Computed values

crystal  space group  system  functional  result
MgAg3Au4  I4/mmm  197Au nuclear gamma resonance (NGR) spectrum  r²SCAN  Au Mössbauer ΔEQ -0.75 mm/s; Vzz(Au) -6.23 ×10²¹ V/m²; asymmetry parameter η of the Au EFG tensor 0.93
Mg8Pt2Au  C2/m  197Au nuclear gamma resonance (NGR) spectrum  r²SCAN  Au Mössbauer ΔEQ -1.21 mm/s; Vzz(Au) -11.2 ×10²¹ V/m²; asymmetry parameter η of the Au EFG tensor 0.32
Ba3Pd3Au  C2/m  197Au nuclear gamma resonance (NGR) spectrum  r²SCAN  Au Mössbauer ΔEQ 3.32 mm/s; Vzz(Au) 31.2 ×10²¹ V/m²; asymmetry parameter η of the Au EFG tensor 0.13
IrCu2Ga8  C2/m  193Ir nuclear gamma resonance (NGR) spectrum  r²SCAN  Ir Mössbauer ΔEQ -0.68 mm/s; Vzz(Ir) -3.99 ×10²¹ V/m²; asymmetry parameter η of the Ir EFG tensor 0.81
LaIrAsO  P4/nmm  193Ir Mössbauer spectrum  r²SCAN  Ir Mössbauer ΔEQ 0.45 mm/s; Vzz(Ir) 2.90 ×10²¹ V/m²; asymmetry parameter η of the Ir EFG tensor 0.00
Na4Rh3IrS8  R-3m  193Ir nuclear gamma resonance (NGR) spectrum  r²SCAN  Ir Mössbauer ΔEQ 1.48 mm/s; Vzz(Ir) 9.57 ×10²¹ V/m²; asymmetry parameter η of the Ir EFG tensor 0.00
Nb3Au  Cmmm  197Au Mössbauer spectrum  r²SCAN  Au Mössbauer ΔEQ -1.91 mm/s; Vzz(Au) -16.6 ×10²¹ V/m²; asymmetry parameter η of the Au EFG tensor 0.74
LaAlIrO6  P-31c  193Ir nuclear gamma resonance (NGR) spectrum  r²SCAN  Ir Mössbauer ΔEQ 0.75 mm/s; Vzz(Ir) 4.80 ×10²¹ V/m²; asymmetry parameter η of the Ir EFG tensor 0.21
C17H19IrOS  P-1  193Ir nuclear gamma resonance (NGR) spectrum  r2SCAN+rVV10  Ir Mössbauer ΔEQ -4.22 mm/s; Vzz(Ir) -24.2 ×10²¹ V/m²; asymmetry parameter η of the Ir EFG tensor 0.91
LaPdAuSn  P-3m1  197Au nuclear gamma resonance (NGR) spectrum  r²SCAN  Au Mössbauer ΔEQ 0.51 mm/s; Vzz(Au) 4.79 ×10²¹ V/m²; asymmetry parameter η of the Au EFG tensor 0.00
La2AuGaTe5  Cmc2_1  197Au nuclear gamma resonance (NGR) spectrum  r2SCAN+rVV10  Au Mössbauer ΔEQ 2.90 mm/s; Vzz(Au) 27.3 ×10²¹ V/m²; asymmetry parameter η of the Au EFG tensor 0.10
Cu4Au2Ga  Cmmm  197Au nuclear gamma resonance (NGR) spectrum  r²SCAN  Au Mössbauer ΔEQ 1.97 mm/s; Vzz(Au) 17.7 ×10²¹ V/m²; asymmetry parameter η of the Au EFG tensor 0.55
LaPdAuAl2  P4/nmm  197Au Mössbauer spectrum  r²SCAN  Au Mössbauer ΔEQ 0.64 mm/s; Vzz(Au) 6.03 ×10²¹ V/m²; asymmetry parameter η of the Au EFG tensor 0.00
HfNiAu  I4mm  197Au nuclear gamma resonance (NGR) spectrum  r²SCAN  Au Mössbauer ΔEQ -2.00 mm/s; Vzz(Au) -18.9 ×10²¹ V/m²; asymmetry parameter η of the Au EFG tensor 0.00
YIr2CuB  P4/mmm  193Ir nuclear gamma resonance (NGR) spectrum  r²SCAN  Ir Mössbauer ΔEQ 4.02 mm/s; Vzz(Ir) 23.7 ×10²¹ V/m²; asymmetry parameter η of the Ir EFG tensor 0.79
IrGe2  C2/m  193Ir nuclear gamma resonance (NGR) spectrum  r²SCAN  Ir Mössbauer ΔEQ 2.07 mm/s; Vzz(Ir) 13.2 ×10²¹ V/m²; asymmetry parameter η of the Ir EFG tensor 0.35
BaIr6Al12  R-3m  193Ir nuclear gamma resonance (NGR) spectrum  r²SCAN  Ir Mössbauer ΔEQ -1.53 mm/s; Vzz(Ir) -9.23 ×10²¹ V/m²; asymmetry parameter η of the Ir EFG tensor 0.68
Ca3Au2Sn3  Cmcm  197Au nuclear gamma resonance (NGR) spectrum  r²SCAN  Au Mössbauer ΔEQ 1.86 mm/s; Vzz(Au) 17.3 ×10²¹ V/m²; asymmetry parameter η of the Au EFG tensor 0.27
Ac2AuAs2O  C2/m  197Au nuclear gamma resonance (NGR) spectrum  r²SCAN  Au Mössbauer ΔEQ 5.44 mm/s; Vzz(Au) 50.5 ×10²¹ V/m²; asymmetry parameter η of the Au EFG tensor 0.32
Ba2Pt4AuSn3  P-4m2  197Au Mössbauer spectrum  r²SCAN  Au Mössbauer ΔEQ 0.91 mm/s; Vzz(Au) 8.62 ×10²¹ V/m²; asymmetry parameter η of the Au EFG tensor 0.00
Sc2IrPd3Si4  P-4m2  193Ir nuclear gamma resonance (NGR) spectrum  r²SCAN  Ir Mössbauer ΔEQ -1.01 mm/s; Vzz(Ir) -6.53 ×10²¹ V/m²; asymmetry parameter η of the Ir EFG tensor 0.00
Mg3AgAu  C2/m  197Au nuclear gamma resonance (NGR) spectrum  r²SCAN  Au Mössbauer ΔEQ 0.23 mm/s; Vzz(Au) 2.13 ×10²¹ V/m²; asymmetry parameter η of the Au EFG tensor 0.41
CaBiAuSe3  P2_1/m  197Au nuclear gamma resonance (NGR) spectrum  r2SCAN+rVV10  Au Mössbauer ΔEQ 3.44 mm/s; Vzz(Au) 32.1 ×10²¹ V/m²; asymmetry parameter η of the Au EFG tensor 0.25
Th7Ir3  P6_3mc  193Ir nuclear gamma resonance (NGR) spectrum  r²SCAN  Ir Mössbauer ΔEQ 3.89 mm/s; Vzz(Ir) 24.1 ×10²¹ V/m²; asymmetry parameter η of the Ir EFG tensor 0.55
Cs6AuBr3F2  C2/m  197Au nuclear gamma resonance (NGR) spectrum  r2SCAN+rVV10  Au Mössbauer ΔEQ 0.44 mm/s; Vzz(Au) 3.78 ×10²¹ V/m²; asymmetry parameter η of the Au EFG tensor 0.81
SrRuIrGe2  I-4m2  193Ir Mössbauer spectrum  r²SCAN  Ir Mössbauer ΔEQ 2.25 mm/s; Vzz(Ir) 14.6 ×10²¹ V/m²; asymmetry parameter η of the Ir EFG tensor 0.00
K3Na2AuP2  P6_3/mmc  197Au nuclear gamma resonance (NGR) spectrum  r2SCAN+rVV10  Au Mössbauer ΔEQ -7.17 mm/s; Vzz(Au) -67.6 ×10²¹ V/m²; asymmetry parameter η of the Au EFG tensor 0.00
CsCdAuSe2  Cmme  197Au nuclear gamma resonance (NGR) spectrum  r2SCAN+rVV10  Au Mössbauer ΔEQ -5.22 mm/s; Vzz(Au) -47.7 ×10²¹ V/m²; asymmetry parameter η of the Au EFG tensor 0.43
Ba4PdAu  P4/mmm  197Au Mössbauer spectrum  r²SCAN  Au Mössbauer ΔEQ 0.33 mm/s; Vzz(Au) 3.10 ×10²¹ V/m²; asymmetry parameter η of the Au EFG tensor 0.00
TaRhIrPt  Pmmm  193Ir Mössbauer spectrum  r²SCAN  Ir Mössbauer ΔEQ -0.74 mm/s; Vzz(Ir) -4.30 ×10²¹ V/m²; asymmetry parameter η of the Ir EFG tensor 0.87
CaNiIr2Ga4  R-3m  193Ir nuclear gamma resonance (NGR) spectrum  r²SCAN  Ir Mössbauer ΔEQ 0.11 mm/s
Ba2Au6ZnGa  R-3m  197Au Mössbauer spectrum  r²SCAN  Au Mössbauer ΔEQ -2.52 mm/s; Vzz(Au) -23.2 ×10²¹ V/m²; asymmetry parameter η of the Au EFG tensor 0.39